First-principles data

compound, symmetry, case, method, remark, result
Hf10Ge7, P-31m, "neutral Ge vacancy (12-fold site), 34-atom cell", DFT (r2SCAN), -, electronic density of states near the Fermi level (within about 0.4 eV) 0.597 states/eV per atom
Y5InAl2, "Fmmm, orthorhombic", "neutral missing Y atom (9-fold site), simulation box of 32 atoms", vdW-DF3-opt1, -, electronic density of states near the Fermi level (within about 0.4 eV) 1.118 states/eV per atom
Y8PtGe3Te4, R-3m, -, BEEF-vdW, -, electronic density of states near the Fermi level (within about 0.4 eV) 0.434 states/eV per atom
HfAuAg, "P4/nmm, tetragonal", -, vdW-DF-cx, -, electronic density of states near the Fermi level (within about 0.4 eV) 0.404 states/eV per atom
Mo5Cr3N8, "Pmm2, orthorhombic", "neutral missing Mo atom (site 3 of 4), simulation box of 32 atoms", hybrid DFT (HSE06), -, electronic density of states near the Fermi level (within about 0.4 eV) 0.316 states/eV per atom
MgSc2RuC, "P4/mmm, tetragonal", "neutral missing Mg atom, simulation box of 30 atoms", r2SCAN+SOC, -, electronic density of states near the Fermi level (within about 0.4 eV) 0.390 states/eV per atom
LaScPd6, P4/mmm, "Au substituting for Pd (next to 8 Pd and 4 Sc), 1 in 24", hybrid DFT (HSE06), -, electronic density of states near the Fermi level (within about 0.4 eV) 0.218 states/eV per atom
Mo3VSe3Te5, "P3m1, trigonal", "neutral antisite vanadium on the Se sublattice (site 1 of 3), simulation box of 36 atoms", DFT-LDA, -, electronic density of states near the Fermi level (within about 0.4 eV) 0.316 states/eV per atom; spin polarisation in the vicinity of the Fermi level -2.83 %; net magnetic moment of the simulation cell (spin only) 0.389 Bohr magnetons; largest atomic spin magnetic moment 0.324 Bohr magnetons
Ta3AlC2, P63/mmc, "Mg substituting for Al, 25% Mg", vdW-DF3-opt1, -, electronic density of states near the Fermi level (within about 0.4 eV) 0.295 states/eV per atom
Ca2Mg3Zn, "R-3m, rhombohedral", "Zn-site Au, 1 of 4 replaced", r2SCAN+SOC, -, electronic density of states near the Fermi level (within about 0.4 eV) 0.600 states/eV per atom
Hf2ZrTiSe8, P2/m, "V substituting for Hf, 1 in 6", rVV10, "doubtful: the moment doesn't fit the electron count, so bands are partly filled on this k-mesh", electronic density of states near the Fermi level (within about 0.4 eV) 0.269 states/eV per atom; spin polarisation in the vicinity of the Fermi level 36.21 %; net magnetic moment of the simulation cell (spin only) 1.438 Bohr magnetons; largest atomic spin magnetic moment 1.387 Bohr magnetons
Sr2Rh4PdSb3, "P-4m2, tetragonal", "neutral missing Sr atom, simulation box of 30 atoms", DFT (r2SCAN), -, electronic density of states near the Fermi level (within about 0.4 eV) 0.685 states/eV per atom
YAl2, "I41/amd, tetragonal", -, SOGGA, -, electronic density of states near the Fermi level (within about 0.4 eV) 0.532 states/eV per atom
Ga3AlN2Sb2, "P1, triclinic", "neutral missing Sb atom (next to 2 Al, 2 Ga and 4 Sb), simulation box of 32 atoms", DFT (r2SCAN), -, electronic density of states near the Fermi level (within about 0.4 eV) 0.172 states/eV per atom
V6RhCo, "Pm-3, cubic", -, optB86b-vdW, -, electronic density of states near the Fermi level (within about 0.4 eV) 1.040 states/eV per atom
Sc3AlN2, "P63/mmc, hexagonal", "N-site As, 1 of 16 replaced", r2SCAN+rVV10, -, electronic density of states near the Fermi level (within about 0.4 eV) 0.327 states/eV per atom
Ca2Pt3AuGe4, "C222, orthorhombic", "Ge-site As (site 1 of 3), 1 of 12 replaced", DFT (PBEsol), -, electronic density of states near the Fermi level (within about 0.4 eV) 0.437 states/eV per atom
Li2CuRhO4, "P2/m, monoclinic", -, DFT (r2SCAN), -, electronic density of states near the Fermi level (within about 0.4 eV) 0.341 states/eV per atom; spin polarisation in the vicinity of the Fermi level -8.91 %; largest atomic spin magnetic moment 0.434 Bohr magnetons
MgLa2Ge2, "P4/mbm, tetragonal", "neutral antisite La on the Mg sublattice, simulation box of 30 atoms", SCAN+rVV10, -, electronic density of states near the Fermi level (within about 0.4 eV) 0.446 states/eV per atom
GeSiCSn, "Pmc21, orthorhombic", "Sn-site Sb, 1 of 8 replaced", DFT (r2SCAN), -, electronic density of states near the Fermi level (within about 0.4 eV) 0.114 states/eV per atom
Fe7GaAl4, "P-3m1, trigonal", -, DFT (PBEsol), -, electronic density of states near the Fermi level (within about 0.4 eV) 0.822 states/eV per atom; spin polarisation in the vicinity of the Fermi level -30.38 %; Hill-averaged shear modulus GH 74.64 GPa; Young's modulus (Voigt–Reuss–Hill average) 192.7 GPa; c11 310.7 GPa; c12 103.3 GPa
FePt3Ni8, "P2/m, monoclinic", "neutral missing Ni atom (site 1 of 5), simulation box of 24 atoms", hybrid DFT (HSE06), -, electronic density of states near the Fermi level (within about 0.4 eV) 0.369 states/eV per atom; spin polarisation in the vicinity of the Fermi level -44.96 %; net magnetic moment of the simulation cell (spin only) 22.99 Bohr magnetons; largest atomic spin magnetic moment 3.609 Bohr magnetons
Sr3Pd4Sn7, P-1, -, r2SCAN+SOC, -, electronic density of states near the Fermi level (within about 0.4 eV) 0.419 states/eV per atom
Zr2Zn3Ga3, "Pmmm, orthorhombic", "Ga-site Tl (next to 2 Ga, 6 Zn and 4 Zr), 1 of 12 replaced", DFT (PBEsol), -, electronic density of states near the Fermi level (within about 0.4 eV) 0.262 states/eV per atom
TaVPt14, P4/mmm, "neutral V-on-Pt antisite (site 5 of 5), 32-atom cell", r2SCAN+D3(BJ), -, electronic density of states near the Fermi level (within about 0.4 eV) 0.824 states/eV per atom; spin polarisation in the vicinity of the Fermi level 18.17 %; largest atomic spin magnetic moment 1.508 Bohr magnetons
W2IrCo, "P4/mmm, tetragonal", "neutral antisite Ir on the Co sublattice, simulation box of 32 atoms", BEEF-vdW, -, electronic density of states near the Fermi level (within about 0.4 eV) 0.608 states/eV per atom
Ta3W2Mo, "P4/mmm, tetragonal", -, N12, -, electronic density of states near the Fermi level (within about 0.4 eV) 0.765 states/eV per atom
Hf3TaN4, "Pmm2, orthorhombic", "Hf-site Ti (site 2 of 3), 1 of 12 replaced", hybrid DFT (HSE06), -, electronic density of states near the Fermi level (within about 0.4 eV) 0.270 states/eV per atom
Sc2Rh5P2, P4/mmm, "neutral Rh interstitial, 36-atom cell", LAK, -, electronic density of states near the Fermi level (within about 0.4 eV) 0.419 states/eV per atom
HfZrV4, F-43m, -, HSE03, -, electronic density of states near the Fermi level (within about 0.4 eV) 1.687 states/eV per atom
YMnCo4, "F-43m, cubic", "neutral antisite Co on the Y sublattice, simulation box of 24 atoms", AM05, -, electronic density of states near the Fermi level (within about 0.4 eV) 1.199 states/eV per atom; spin polarisation in the vicinity of the Fermi level -62.00 %; largest atomic spin magnetic moment 3.566 Bohr magnetons
Sr14CaMg, "P4/mmm, tetragonal", "neutral missing Sr atom (site 4 of 5), simulation box of 32 atoms", DFT (PBEsol), -, electronic density of states near the Fermi level (within about 0.4 eV) 1.315 states/eV per atom